With r2SCAN, we obtain for tetragonal LaCrFeP2 (I-4m2) a R(450 nm) of 42 %, a R(550 nm) of 50 %, a R(633 nm) of 52 % and a R(650 nm) of 52 %.
Calculations on CsCeCl5 (C2/c) with r²SCAN+rVV10 yield a centre of gravity of the occupied Cl 3p states with respect to the top of the valence band of -1.20 eV.
Calculations on tetragonal Zr2CuAl8 (P4/mmm) with r2SCAN yield a bulk modulus B of 107 GPa.
With r2SCAN, we obtain for monoclinic Li4GaOsO6 (C2) a mean net atomic charge of Li from Bader analysis of 0.90 e, a mean net atomic charge of Ga from Bader analysis of 1.96 e, a mean net atomic charge of Os from Bader analysis of 2.28 e and a mean net atomic charge of O from Bader analysis of -1.31 e.
With r²SCAN+rVV10, we obtain for triclinic C4H10CaN2O5 (P-1) a modulus of rigidity (G) of 12.8 GPa, an elastic modulus (E) of 33.0 GPa, a Poisson's ratio σ of 0.29, a calculated density of 1.87 g/cm³, a bulk modulus (K) of 23.0 GPa and a universal anisotropic index of 2.5.
With r²SCAN+rVV10, we obtain for rhombohedral Ca2AtBr3 (R-3m) a me* in the ab plane of 0.68 m_0 and an electron effective mass along the c axis of 0.62 m_0.
With r2SCAN, we obtain for hexagonal CaRh2Ga9 (P6/mmm) an interband imaginary permittivity ε″ at 3 eV of 18 and an interband imaginary permittivity ε″ at 5 eV of 7.7.
With r²SCAN+rVV10, we obtain for tetragonal Ca4Cu3Sb8 (P-4m2) a DOS at EF with SOC of 0.47 per eV per atom.